First-principles data

Si0.75Ge0.25(110)/SiO2 interface with Si0.75Ge0.25 pseudomorphically strained to Si, Si dangling bond (backed by three Si, a centre of the Pb family) near the interface, 0.7 Å into the Si0.75Ge0.25 from interface 2, total charge 0, reaction: Si-H → bare Si + H in a nearby bond
functional: DFT (r2SCAN)
remark: one path at one site in one model; the same calculation in HSE06 missed its lab check
E_a,fwd: 2.64 eV
energy of the transition state relative to the final state: 0.67 eV
energy change of the reaction (products minus reactants): 1.97 eV